Computed values

According to rev-vdW-DF2, *NH3 + *F → *NH2 + *HF on NiSi(010) (Ni/Si-terminated, cell axes b < a < c) has a nitrogen-hydrogen distance in the activated complex (bond being broken) of 2.56 Å, a H-F bond length in the transition state (forming bond) of 0.94 Å, a magnitude of the imaginary vibrational wavenumber at the saddle point, slab kept rigid of 329 cm⁻¹, a transition-state net Bader charge of the adsorbate of -0.80 e and a zero-point vibrational energy correction to the forward reaction barrier of -0.14 eV.
At the rev-vdW-DF2 level, the loss of one H atom from adsorbed N2H4 to the Ir(111) surface, leaving NH2NH* and H*, at a PF3 precoverage of 2.9 per nm² (supercell area of 1.03 nm²) shows a nitrogen-hydrogen distance in the activated complex (bond being broken) of 1.49 Å, a magnitude of the imaginary vibrational wavenumber at the saddle point, slab kept rigid of 1038 cm⁻¹, a transition-state net Bader charge of the adsorbate of 0.09 e and a zero-point vibrational energy correction to the forward reaction barrier of -0.20 eV.
According to rev-vdW-DF2, the reaction Mo((CH3)3CNH)((CH3)3CN)N* → Mo((CH3)3CN)2N* + H* on Mo/N-terminated β-Mo2N(001) (remark: the program warned about an electronic state; the barrier may be far too high, as the path may not begin at the reactant's lowest pose) has a nitrogen-hydrogen distance in the activated complex (bond being broken) of 1.45 Å, a magnitude of the imaginary vibrational wavenumber at the saddle point, slab kept rigid of 1221 cm⁻¹, a transition-state net Bader charge of the adsorbate of -1.46 e and a zero-point vibrational energy correction to the forward reaction barrier of -0.20 eV.
According to rev-vdW-DF2, the ALD surface step NH3* + F* → NH2* + HF* on Mo(321) with 10.8 nm⁻² of preadsorbed F (supercell area of 1.11 nm²) has a nitrogen-hydrogen distance in the activated complex (bond being broken) of 1.67 Å, a H-F bond length in the transition state (forming bond) of 0.99 Å, a magnitude of the imaginary vibrational wavenumber at the saddle point, slab kept rigid of 83 cm⁻¹, a transition-state net Bader charge of the adsorbate of -0.48 e and a zero-point vibrational energy correction to the forward reaction barrier of -0.09 eV.
According to rev-vdW-DF2, the N2H4* → NH2NH* + H* step on an Ru(10-15) slab with 2.4 Me-amd per nm² already adsorbed (1.69 nm² cell, Me-amd: N,N'-dimethylacetamidinate) (remark: the barrier may be too high, as the path starts above the reactants' lowest state) has a nitrogen-hydrogen distance in the activated complex (bond being broken) of 1.49 Å, a magnitude of the imaginary vibrational wavenumber at the saddle point, slab kept rigid of 1225 cm⁻¹, a transition-state net Bader charge of the adsorbate of -0.24 e and a zero-point vibrational energy correction to the forward reaction barrier of -0.25 eV.